First-principles data

| Compound | Case | Functional | Remark | Thermodynamically stable charge state for all Fermi levels in the gap of amorphous InGaZn4O7 [e] |
|---|---|---|---|---|
| interstitial Zn near the a-Al2O3/a-InGaZn4O7 interface | 0.7 Å into the amorphous Al2O3 from interface 1, bonded to 4 O at charge +2 | DFT (r2SCAN) | one site in one model; shallow levels aren't counted; includes a wider rearrangement of the stack | 2 |